compound & space group & system & method & remark & result \\
\hline
MgSi$_{10}$C$_{10}$ & R3m & - & PBEsol & - & modulus of rigidity 170 GPa; Young's modulus E 399 GPa \\
Mg$_2$TiGeO$_6$ & R3 & - & r²SCAN & - & net spin moment 0.00 μB per atom \\
ZnAl$_6$Si$_2$ & C2/m & (201) surface plane & r2SCAN+rVV10 & - & surface energy γ 1.04 J/m2 \\
Cu2HgSiTe2S2 & C2 & - & HSE06 & - & calculated bandgap 1.01 eV \\
Sc$_6$GeSe$_5$ & C2/m & - & r²SCAN & - & volumetric mass density 4.96 g/cm^3; signed distance to the hull of all other phases (positive above) 0 meV/atom; cohesive energy 5.11 eV/atom; DOS(E$_F$) 0.51 per eV per atom \\
Tl$_2$In$_3$Ga$_3$Te$_{14}$ & I$\bar{4}$ & - & HSE06 & - & calculated E$_g$^dir 1.54 eV \\
GdAlNb2O6 & C2/m & - & r²SCAN & the magnetic order is undecided & largest local moment 6.86 μB; magnetization 0.65 T; energy advantage of parallel spin alignment over the best alternative arrangement 0.0 meV per magnetic atom \\
ScTe$_3$ & P2$_1$/m & - & r²SCAN & - & volumetric mass density 5.69 g/cm^3; signed distance to the hull of all other phases (positive above) 109 meV/atom; cohesive energy 3.50 eV/atom; DOS(E$_F$) 0.29 per eV per atom \\
CoTe3 & Pnnm & - & r2SCAN+rVV10 & - & ΔH$_f$ -0.12 eV/atom \\
Ba$_3$LaO$_4$ & C2/m & - & r²SCAN & - & volume per atom 19.9 Å³/atom \\
Lu$_3$GeS$_2$ & Immm & - & r²SCAN & - & net spin moment 0.00 μB per atom \\
CaMgN & R$\bar{3}$m & - & r²SCAN & - & modulus of rigidity 34 GPa; Young's modulus E 88 GPa \\
cubic rubidium nickel fluoride & Pm$\bar{3}$m & - & r2SCAN+U & - & modulus of rigidity 47 GPa; Young's modulus E 120 GPa \\
Hf$_3$Zr$_2$C$_2$ & P2$_1$/m & - & r²SCAN & - & volumetric mass density 10.14 g/cm^3; signed distance to the hull of all other phases (positive above) 26 meV/atom; cohesive energy 7.20 eV/atom; DOS(E$_F$) 0.41 per eV per atom \\
BaPb$_3$Fe$_2$Nb$_2$O$_{12}$ & P4$_2$nm & - & r²SCAN & - & volume per atom 13.6 Å³/atom \\
ScWC$_2$ & P6$_3$/mmc & (10$\bar{1}$3) surface plane & r²SCAN & - & surface energy γ 2.26 J/m2 \\
FeAl2N3 & I-4m2 & (103) surface & r²SCAN & may be polar & surface energy γ 2.59 J/m2 \\
PrSb3S6 & P21/m & - & at 0 K, the Pockels tensor & - & largest clamped electro-optic coefficient 0.00 pm/V; n³r^S/ε in the optimum orientation (ε ∥ applied field) 0.00 pm/V; maximum n³r (clamped) 0.00 pm/V \\
Mn3Sb2S6 & Cmc21 & - & r2SCAN+rVV10 & - & volumetric mass density 4.41 g/cm^3; signed distance to the hull of all other phases (positive above) 42 meV/atom; cohesive energy 3.84 eV/atom \\
MgAlGe & P4/nmm & - & r²SCAN & - & net spin moment 0.00 μB per atom \\
RuOs$_3$ & P6$_3$/mmc & - & r2SCAN, with independent particles & - & Im(ñ) of the film at 193 nm 3.02; film refractive index at 193 nm 1.04; absorber thickness for OD = 3 at λ = 193 nm 36 nm \\
chalcopyrite copper aluminum ditelluride & - & - & r²SCAN & - & electronic contribution to the dielectric constant from r2SCAN 8.58 \\
AtBr (astatine monobromide) & Cmc2$_1$ & - & r2SCAN+D4 & with spin-orbit coupling & signed distance to the hull of all other phases (positive above) 102 meV/atom \\
Ni$_3$GeTe$_2$ & P6$_3$/mmc & - & r²SCAN & - & intrinsic resistivity at 300 K 31.9 μΩ·cm \\